First-principles data

low-density amorphous InGaZnO4 (mass density 5.24 g/cm³) containing an F_i defect, site of a twofold-coordinated fluoride anion at charge -1, F–Zn and F–In distances of 2.04 and 2.20 Å respectively, Fermi energy at the conduction band edge, with respect to ½F2
functional: HSE06
remark: a learned potential made the glass; not checked against measurements; one site in one model
defect formation energy, q = -1: -3.20 eV

CH3NC(CH2)O on the (10-11) surface of ruthenium
functional: RPBE//rev-vdW-DF2
remark: the same calculation in rev-vdW-DF2 missed its lab check
E_form using CH4, H2O, NH3 and H2 gases as references: 3.84 eV